Calculated properties

Task: estimate the transition-state theory on rev-vdW-DF2//r²SCAN+rVV10 result for the reaction Zr-O-H* + LaCp3 → Zr-O-La(C5H5)2* + CpH (next cycle's ligand exchange; following O-H* + ZrCl4 → O-ZrCl3* + HCl and then O-ZrCl3* + H2O → O-ZrCl2(OH)* + HCl and then O-ZrCl2(OH)* + H2O → O-ZrCl(OH)2* + HCl and then O-ZrCl(OH)2* + H2O → O-Zr(OH)3* + HCl; the grafted Zr is bonded to one O and one OH of the surface) on low-cristobalite SiO2(101) carrying 4.9 single (Q³) SiOH groups per 100 Å² (lateral cell size 1.63 nm²) (remark: r2SCAN+rVV10 missed its lab check on barriers; the products lie above the transition state).
Answer: log10 of the first-order rate constant in s⁻¹ for barrier crossing from the adsorbed state at 100 °C 7.0, log10 of the first-order rate constant in s⁻¹ for barrier crossing from the adsorbed state at 200 °C 8.3, log10 of the first-order rate constant in s⁻¹ for barrier crossing from the adsorbed state at 300 °C 9.1 and log10 of the first-order rate constant in s⁻¹ for barrier crossing from the adsorbed state at 400 °C 9.7